Ge<sub>3</sub>Si in R3m, rhombohedral (+1% biaxial strain in the (0001) plane) was studied in AM05, where its volume equals 22.7 Å³ per atom.

IrAlLi<sub>2</sub>O<sub>4</sub> in P2/m, monoclinic (+2% biaxial strain in the (100) plane) was studied in vdW-DF-cx, where its volume equals 9.4 Å³ per atom.